DFT results

Crystal; System; Method; Remark; Effective coordination number of Ti; Mean bond length at Ti sites [angstrom]; Effective coordination number of Zr; Mean bond length at Zr sites [angstrom]; Effective coordination number of O; Mean bond length at O sites [angstrom]
ZrO2 (Pca2₁) doped with Ti at 6.25% of the cation sublattice; (111) film at +3% biaxial strain, one quasi-random Zr30Ti2O64 cell; r2SCAN+rVV10; the polar phase is strongly distorted; 5.4; 1.970; 6.3; 2.140; 3.1; 2.128